First-principles data

According to ωB97M-V//r²SCAN+rVV10, the reaction Hf(NMe2)3* + F* + Ga(NMe2)3(g) → Hf(NMe2)4* + GaF(NMe2)2(g) at a top Hf atom (originally bonded to 6 F) on HfOF2 in the amorphous phase (1.39 nm² cell) (remark: not checked against measurements; one site of one small amorphous model) has a reaction energy of the ligand's uptake of 0.81 eV.

According to r²SCAN on r²SCAN+rVV10 geometries, a C atom (bonded to 3 H and O) of intact adsorbed MeOH on hydroxylated hexagonal La2O3(0001), with 10.0 OH per nm² (coverage 0.83 per nm²) (remark: one of several forms of this termination; the surface is metastable, as it has a lower form; a bond of the surface opens; a little less sure, as it converged slowly) has a net Bader charge of the core-ionized carbon atom, core-hole charge included of -0.60 e and an adsorbate Bader electron gain in the core-hole state (overstates charge transfer) of 0.14.

According to RPBE + harmonic transition-state theory on rescaled r²SCAN geometries and vibrations, S migration by the interstitial mechanism in Al3Sc (Pm-3m) (under 1 bar of S2, as if the solution stayed dilute and no compound formed) (remark: not checked against measurements) has a common logarithm of the permeability coefficient in atoms per metre per second at 400 °C of 0.2.

At the RPBE level, diffusion of Ga along the Ru(0001)–TiN(111) coincidence boundary, TiN being Ti-terminated (matched at 16:13 surface cells, rotated by 13.9°, TiN strained by 0.3% and 0.3%) (remark: the same calculation in r2SCAN missed its lab check; an idealized interface) shows an activation energy Q for diffusion parallel to [2-1-10], incl. any defect formation of 3.37 eV, an activation energy Q for diffusion parallel to [01-10], incl. any defect formation of 3.37 eV, a change in diffusion activation energy from bulk to boundary (direction of lowest activation energy) of -0.99 eV and an activation energy in the easiest direction minus the bulk value, plus the segregation energy of -1.48 eV.

According to DFT-PBEsol, non-crystalline Ta45Si30C25 (melt-quenched) (remark: some light atoms bonded to each other; a learned potential made the glass) has a representative C-to-nearest-C distance of 2.80 Å, a typical d(C–nearest Si) of 2.47 Å, a typical d(C–nearest Ta) of 2.12 Å, a representative Si-to-nearest-Si distance of 2.49 Å, a typical d(Si–nearest Ta) of 2.58 Å and a representative Ta-to-nearest-Ta distance of 2.90 Å.

According to DFT-HSE06, the point defect Ca_Pb in tetragonal perovskite PbTiO3 (with the pure elements as reservoirs) (remark: not checked against measurements) has an E_form (EF at midgap) of -4.38 eV, a defect charge state q (EF at midgap) of 0.00 e and a formation energy E_f of the defect with charge 0 for a Fermi level at the top of the valence band of -4.38 eV.

At the r²SCAN+rVV10//rev-vdW-DF2 level, SiH3N(CH3)2* on (CH3)3CN-precovered Si-terminated t-MoSi2(112) (2.4 (CH3)3CN per nm²) (1.65 nm² cell) (remark: the same calculation in rev-vdW-DF2 missed its lab check on clean surfaces; the clean surface's cell may differ in width; it binds differently on the clean surface) shows a change in adsorption energy relative to the clean surface (positive = weaker binding) of 0.99 eV.

At the TASK on r²SCAN geometries level, cubic SrTiO3 (Pm-3m) with Hf on 6.25% of the Ti sites (1.0×10²¹ cm⁻³) (periodic array of neutral dopants, at the undoped r2SCAN lattice, no spin-orbit coupling) (remark: not checked against measurements; forms that distort the whole host were lower) shows a free-carrier-to-dopant ratio n_free/N_dop (carriers in host bands) of 0.00.

According to HSE06 on r²SCAN+rVV10 geometries, antipolar o-Hf0.75Zr0.25O2 (Pbca) with 3.12% Ca cation substitution compensated by 1.56% vacancies on the O sublattice (stress-free, one quasi-random Hf23Zr8CaO63 cell) (remark: not checked against measurements) has a relative energy with respect to the ferroelectric Pca2_1 phase of -12.0 meV per formula unit.

According to LAK on r²SCAN geometries, an In atom (bonded to 5 O; to 6 O without the defect; 2.30 Å from the defect) at an O vacancy (charge +2; the missing O was bonded to 3 In and 1 Ga; nearest metals In at 2.3 Å, In at 2.3 Å, Ga at 2.5 Å, In at 2.9 Å and Ga at 3.6 Å) in amorphous In-Ga-O with In:Ga = 1:2 (remark: such values missed their lab check, which had only other elements; a learned potential made the glass; includes a lasting rearrangement of the glass) has a ¹¹⁵In quadrupole coupling C_Q (eQV_zz/h) of 380 MHz.

According to r²SCAN ΔSCF on r²SCAN+rVV10 geometries, a Hf atom (bonded to 4 Cl, and to 2 S and Zn of the surface) of intact adsorbed HfCl4 on bare zinc-blende ZnS(110) (coverage 0.82 per nm²) (remark: its lab check passed, but had no case like this; its calibration, in a metal, may not carry over; less sure, as electrons probably drifted into a level that the hole pulls down; less sure for a transition metal in a compound) has a Hf 4f7/2 BE (vs. E_vac of the adsorbate-free surface, one-point calibration to experiment) of 22.80 eV.

At the r²SCAN on HSE06 geometries level, P_Si-F_O in Si2N2O (Cmc21, No. 36) (charge -1, spin 1/2, about C1 symmetry, nucleus: Si with 1 O at 1.64 Å and 3 N at 1.66 to 1.76 Å, 3.42 Å from the atom with the most spin, mean of 2 alike) (remark: this charge is never the stable one) shows a N↑ − N↓ in the atom's Voronoi cell of 0.019 electrons.

According to DFT-r2SCAN, a Zn atom (bonded to 5 O; 2.51 Å from the defect) at an O vacancy holding one H (charge +1; as H on metal; the missing O was bonded to 1 In, 2 Ga and 1 Zn; nearest metals Ga at 1.9 Å, In at 2.4 Å, Zn at 2.5 Å, Ga at 2.6 Å and Ga at 3.5 Å) in amorphous In-Ga-Zn oxide (In:Ga:Zn = 3:2:1) (remark: such values missed their lab check; a learned potential made the glass) has a nuclear quadrupole coupling constant C_Q of ⁶⁷Zn of 26.1 MHz and a ηQ of 0.43.

According to DFT-r2SCAN, an interfacial N dangling bond backed by three Ga, with F added, in Al2O3/GaN(0001) (1.3 Å into the GaN from interface 2, the N face, (000-1), of GaN against Al2O3) (remark: one site in one model; the site was built around H, so may be tight; a lower structure may be missing; the passivant doesn't stay bonded at the defect; the defect moves or rebonds away from this site; its depth differs with its charge; not checked against measurements) has a binding energy (positive if bound) relative to interstitial F 5.1 Å into the GaN, Fermi level at the CBM of GaN of 1.76 eV.

At the DFT-r2SCAN level, oxygen at the coincidence-lattice interface between Mo(110) and the N-terminated (000-1) face of wurtzite-structure AlN (most stable interstitial site that displaces no host atom, one solute atom per 0.84 nm², matched at 6:5 surface cells, rotated by 19.5°, AlN strained by 1.4% and -0.6%) (remark: not checked against measurements; an idealized interface, with no sites tried inside the AlN; a lower, rearranged form isn't counted) shows an energy of the segregated solute minus that of the solute on an interstitial site in bulk Mo of -2.23 eV.

At the harmonic transition-state theory on optB88-vdW//rev-vdW-DF2 level, the elementary step MoO2Cl2* → MoO2Cl* + Cl* on the Cl-precovered (7.4 per nm²) Si-terminated Mo3Si(110) surface (1.35 nm² cell) (remark: the same calculation in rev-vdW-DF2 missed its lab check on clean surfaces' barriers; the layer rearranges into a higher form than its reference, and a lower one may exist; the barrier may be too high, as the path starts above the reactants' lowest state; the saddle is mainly another motion than the bond's breaking; may be too fast, as any rise to the separated fragments isn't counted) shows a log10 k_fwd (s⁻¹) at 200 °C of -3.0, a log10 k_fwd (s⁻¹) at 300 °C of -0.2 and a log10 k_fwd (s⁻¹) at 400 °C of 1.8.

At the r²SCAN on HSE06 geometries level, Cd_Ga-B_Ga in wurtzite GaN (charge 0, spin 1/2, about C1 symmetry, nucleus: N with 1 B at 1.61 Å, 2 Ga at 2.03 to 2.04 Å and 1 Cd at 2.35 Å, with the most spin) shows a ¹⁴N nuclear quadrupole coupling constant of 2.93 MHz and a N↑ − N↓ in the atom's Voronoi cell of 0.541 electrons.

According to r²SCAN on HSE06 geometries, C on O's site next to Ti on Hf's site in monoclinic HfO2 (P21/c) (charge -1, spin 1/2, on the O site with 4 Hf at a mean 2.20 Å, about C1 symmetry, nucleus: O with 1 Ti at 2.02 Å and 2 Hf at 2.04 to 2.10 Å, 2.73 Å from the atom with the most spin) (remark: this charge is never the stable one) has a ¹⁷O nuclear quadrupole coupling e²Qq/h of -1.24 MHz and a N↑ − N↓ in the atom's Voronoi cell of 0.015 electrons.

At the r²SCAN+rVV10 level, the band of the symmetric Ge-H stretch of GeH3 bonded to Si (2 modes per cell) at the reacting site after the step Ge2H6(g) → GeH3* + GeH3* (at an adatom and the nearest rest atom (bare Si and bare Si)) on clean Si(111)-2×2 with adatoms (1.5 nm² cell) (remark: not checked against measurements; the product may have lower forms) shows an IR intensity per cell from the dynamic dipole normal to the surface of 82 km/mol.

According to DFT-HSE06, a P vacancy near the interface of Al2O3 on In-terminated InP(001) (8.0 Å into the InP from interface 1, the upper cation-terminated (001) face of InP against Al2O3, at a site bonded to 4 In) (remark: one site in one model) has a total spin magnetisation in charge state 0 of 1 μB, a closest In–In distance across the vacancy at charge 0 of 3.20 Å and a largest atomic Hirshfeld spin population, on In, charge state 0 of 0.29 μB.

At the DFT-PBEsol level, polar orthorhombic (Pca21) HfO2 with La on 6.25% of the cation sites and compensating vacancies on 1.56% of the O sites ((111) film at 0% biaxial strain, one quasi-random Hf30La2O63 cell, uniform polarization reversal through the tetragonal structure) (remark: not checked against measurements; the tetragonal structure is distorted) shows a ferroelectric switching barrier of 64.7 meV per formula unit, a ΔE between final and initial polarization states, E_final − E_initial, with dopants kept on their original sites of 41.8 meV per formula unit and a spontaneous polarization Ps (half the switched charge along c) of 48.1 μC/cm².

At the rev-vdW-DF2 level, the TS geometry for migration of atomic fluorine into the CoAl(110) surface terminated by both Al and Co (the most weakly bound atom of an adsorbed layer of 4.4 F atoms/nm² (3 per cell), with the others left on the surface, between its most stable site up to 2.15 Å deep and that 2.15 to 4.3 Å deep) (remark: the saddle leads to a state with a displaced host atom) shows a signed vertical distance of F above the clean slab's top atoms of -2.04 Å, a d_min(F–Co) of 1.86 Å, a d_min(F–Al) of 1.91 Å, a shortest distance from this fluorine atom to another fluorine atom of the layer of 3.96 Å and a Bader charge of the fluorine atom of -0.97 e.

At the DFT-PBEsol level, the band of the antisymmetric C-H stretch of CH3 bonded to Al and Ir (the lower in wavenumber of 2 such; one mode per cell) at the reacting site before the step Cl* + AlMe2* → AlMe2Cl (earlier: AlMe2Cl monomer dissociates at its bond to Cl) on bare Ir(111) (1.0 nm² cell) (remark: not checked against measurements) shows an IR intensity per cell from the dynamic dipole normal to the surface of 0.0 km/mol.

According to r²SCAN+rVV10, an isolated AlN(0001) slab of 6 cation planes built from the P6_3mc wurtzite phase (2×2 cell, with 1 × (OH⁻ added on the positive face and H⁺ added on the negative face) per 33 Å² cell) (remark: not checked against measurements; it may have no barrier to the lower form; only metastable) has a fraction of the bulk polar displacement present at the slab centre, along the bulk polar direction of 59 %, a mid-film cation–anion polar displacement (in-plane magnitude) of 0.001 Å and a polar shift of the cation sublattice against the anion sublattice at the slab center, toward the positive face of 0.347 Å.